DFT results

formula; functional; hopping barrier [eV]
As hopping along Si²⁺-Si³⁺-O at a Si(001)/SiO2 interface, model B (entry 6: Si-Si 2.32 Å, Si-O-Si 137°); HSE06 hybrid DFT; 2.09
elementary sulfur diffusion step from O past Si(IV) to S occupying the O position in noncrystalline SiO2 (structural model A, site 144, Si-O-Si bridges of 174° and 131°); HSE06 (VASP, on relaxed structures, mesh: 1, repeats: 2x1x1); 0.12
Ge diffusion hop via Si⁰–Si³⁺–O at the strained SiO2/Si(110) interface (ε = +4.0%, model B, entry 20: d(Si–Si) = 2.37 Å, ∠Si–O–Si = 132°); HSE06 hybrid DFT; 1.61